crystal; method; remark; result
Fe3O4(100)/NaYS2(10-14); r2SCAN+rVV10; this method failed a lab check: work of separation; work of separation 1.03 J m-2
Ag2BaSnSe4(010)/ZnSe(111)A; r2SCAN+rVV10; -; "work of separation 0.73 J m-2; shortest film–substrate distance 2.44 Å; interfacial dipole shift -0.20 eV"
Pd(001)/LiF(110) interface; r2SCAN+rVV10; this method failed a lab check: a work of adhesion's change between two substrates; "work of separation 0.66 J m-2; adhesion work (no more than twice the surface energy of the metal) 0.66 J m-2; contact angle θ 133 degrees"
LaOS(111)/CdAs2(100); r2SCAN+rVV10; -; "work of separation 0.90 J m-2; shortest film–substrate distance 2.18 Å; interfacial dipole shift -1.35 eV"
CoPt(101)/hexagonal MoS2(0001); r2SCAN+rVV10; this method failed a lab check: work of separation; work of separation 1.23 J m-2
NiSi2(110)/Nb5Te4(110); r2SCAN+rVV10; -; "work of separation 1.10 J m-2; shortest film–substrate distance 2.54 Å; contact potential difference 0.80 eV"
R-3m CuAlO2(01-12) on I4/mmm Ba3In2O6(001); r2SCAN+rVV10; -; "work of separation 1.03 J m-2; shortest film–substrate distance 1.91 Å; interfacial dipole shift 1.89 eV"
tetragonal YSi2(103)/InS(010); r2SCAN+rVV10; this method failed a lab check: work of separation; work of separation 1.14 J m-2